First-principles data

Within r²SCAN, the cesium rhodium fluoride CsRh$_{2}$F$_{7}$ (No. 15) is found to have a Rh–F nearest-neighbor distance of 1.90 angstrom and a Cs–F nearest-neighbor distance of 2.85 angstrom.
CaNi$_{4}$Al$_{8}$ intermetallic (No. 139) was studied in r²SCAN, where its nickel 3d occupation number per atom equals 8.9, its occupied Ni 3d band center relative to the Fermi level equals -2.31 eV, its aluminum 3p occupation number per atom equals 2.4 and its occupied Al 3p band center relative to the Fermi level equals -3.89 eV.